distrontium copper trioxide (Immm), (001) slab, 12.5 Å thick film / PBEsol+D3(BJ) (remark: doubtful) / density of states within about 0.2 eV of the Fermi level: 0.113 states/eV per atom
TaNiAl<sub>2</sub> (I-4m2) / LDA / density of states within about 0.2 eV of the Fermi level: 0.791 states/eV per atom / mean Fermi velocity: 3.203 10⁵ m/s
PbSi2Ge3 (Imm2), (010) surface, 6.1 Å film / GGA-PBE / density of states within about 0.2 eV of the Fermi level: 0.269 states/eV per atom
MoPtS3Se (Pm) / r2SCAN+rVV10 / density of states within about 0.2 eV of the Fermi level: 0.222 states/eV per atom / largest spin moment on one atom: 0.182 μB